{"formula": "TiGeO4", "sg": "Cmmm", "xc": "r2SCAN meta-GGA", "formation energy [eV/atom]": -2.6}